MACE-MPA-0 (machine-learned potential) predicts that a mercury dopant on an indium site (site 2 of 3) in In4Pd3RhSr2 (C222) (on 1 of 12 sublattice sites) has a substitution energy of 0.39 eV.

r²SCAN gives Ba3As2Sb (P-62m) a computed band gap of 0.44 eV.

r²SCAN gives the (110) surface of Ir2TaZr (P4/mmm) (slab thickness = 8.4 Å) a mean distance to the nearest neighbour of 2.764 Å, a distance between the film's outermost nuclei of 7.080 Å and a shortest distance between two atoms of 2.719 Å.

HSE06 predicts that Sn substituting for Al (site 3 of 4) in Al4Hf2ZrC6 (R3m) (1 in 16) has a substitution energy of 1.87 eV.

vdW-DF3-opt2 predicts that a sheet of LiZnCl3 (Cmc21) (2 layers) has a hole mass (harmonic mean over directions) of 4.438 m_e.

PBEsol predicts that the (100) surface of V8N (P4_2/mnm) (slab thickness = 4.3 Å) has a work function of 4.65 eV.

r²SCAN predicts that a neutral tungsten-site vacancy (site 2 of 4) in W4VTiN6 (Pm) (24-atom simulation cell) has a density of states within about 0.4 eV of the Fermi level of 0.171 states/eV per atom.

SG4 predicts that W substituting for Ta in L12 TaCo3 (Pm-3m) (1 in 8) has a substitution energy of 0.58 eV.